Compound  Symmetry  Functional  Result
Mn₃Cr₃Sn₂O₁₆  Cm, No. 8  r2SCAN+U  Mn 3d PDOS per atom integrated over occupied states 4.8; normalized first moment of the occupied Mn 3d projected density of states about the VBM -4.42 eV; Cr 3d PDOS per atom integrated over occupied states 3.9; normalized first moment of the occupied Cr 3d projected density of states about the VBM -3.28 eV; Sn 5s PDOS per atom integrated over occupied states 0.6; normalized first moment of the occupied Sn 5s projected density of states about the VBM -7.25 eV
LiV₄O₁₀  P1, No. 1  r2SCAN+U  V–O nearest-neighbor distance 1.58 Å; Li–O nearest-neighbor distance 2.05 Å